{"compound": "orthorhombic In3Zr5(110) surface", "space_group": "Fmmm, no. 69", "system": "film thickness 10.2 Å", "method": "HSE12", "computed bandgap [eV]": 0.00}
{"compound": "hexagonal RbS4TlY2(11-20) surface", "space_group": "P-6m2, no. 187", "system": "film thickness 4.0 Å", "method": "DFT-HSE06", "computed bandgap [eV]": 3.74}
{"compound": "CsRbMn2Br6", "space_group": "P-6m2", "method": "DFT-HSE06", "remark": "not the ground state", "computed bandgap [eV]": 3.83}
{"compound": "α-cerium dicarbide(110) surface", "system": "film thickness 13.1 Å", "observed": "CeC2 (I4/mmm): work function 2.49 eV", "method": "DFT-PBEsol", "work function [eV]": 2.72}